[r²SCAN+rVV10] triclinic ordered GeSe0.875S0.125 (P-1): specific heat at constant volume at 298 K = 0.327 J/(g K)
[r²SCAN+rVV10] trigonal Al2Ca2Se5 (P-3m1), at 600 K: frequency below which phonons contribute 50% of κL in 100 nm grains = 70 cm-1, frequency below which phonons contribute 90% of κL in 100 nm grains = 124 cm-1